Task: estimate the r2SCAN result for a LaNb2Ge2(001) slab (I4/mmm).
Answer: workfunction 2.5 eV

Q: What does r2SCAN give for Ca5In2Sb6 (Pbam)?
A: The theoretical Kane energy at the minimum direct band gap is 0.03 eV.

Task: estimate the r2SCAN result for BaMn2Bi2 (P-3m1) (remark: without scattering by spins).
Answer: lattice thermal conductivity κa at room temperature from r2SCAN BTE calculations 4.88 W/(m·K), phonon thermal conductivity along b at room temperature from r²SCAN Boltzmann transport calculations 4.88 W/(m·K), κL,c(300 K) from DFT (r2SCAN) + phonon BTE 4.18 W/(m·K), Tr(κL)/3 of the isotopically pure material at room temperature (BTE, r2SCAN functional) 4.65 W/(m·K) and maximum directional lattice thermal conductivity at room temperature from the Boltzmann transport equation with r2SCAN 4.88 W/(m·K)

Task: estimate the r2SCAN result for BCTSe (P3121).
Answer: ΔHf -0.9 eV/atom

When SrO2 (I4/mmm) is measured, the density is 4.78 g/cm³ (tetragonal, 298 K).
Q: What does r2SCAN+rVV10 give for strontium dioxide (I4/mmm)?
A: The crystallographic density Dx is 4.83 g/cm^3, the energy above the convex hull of competing phases is -102 meV per atom and the cohesive energy Ec is 4.71 eV/atom.

Q: What does r2SCAN give for a Fe7Co(01-15) slab (R-3m)?
A: The surface formation energy is 2.7 J m⁻².

Q: What does r2SCAN give for a Nb4Pd5(310) slab (I4/mmm)?
A: The workfunction is 4.1 eV.

Task: estimate the r2SCAN result for a C16 Zr2Ni(111) slab (no spin).
Answer: surface formation energy 2.0 J m⁻²

Task: estimate the HSE06 result for BaZn2(PO4)2 (P21/c).
Answer: theoretical min. direct gap 6.06 eV, crystallographic density Dx 3.91 g/cm^3 and energy above the convex hull of competing phases -46 meV per atom

Task: estimate the r2SCAN result for Sc2MgGe2 (P4/mbm).
Answer: shear modulus G 68 GPa and Young's modulus (Y) 161 GPa

Q: What does Meep, on r2SCAN+rVV10 with the gap of HSE06 give for MgCdSe2 (P-4m2)?
A: The zone efficiency of a planar lens at 532 nm is 56.7 %.

Q: What does r2SCAN+rVV10 give for Ti2Se (Pnnm)?
A: The total magnetic moment per atom is 0.0 μB/atom.